Simulation summary

Calculations on a Li(i)-N(O) pair in monoclinic HfO2 (P21/c) with r2SCAN meta-GGA (remark: N_O–Li_i(+6) may not be converged; N_O(+5) may not be converged) yield a pairing energy (positive means attraction) for (N(O)–Li(i))^+6 formed from N(O)^+5 + Li(i)^+1 of -0.31 eV.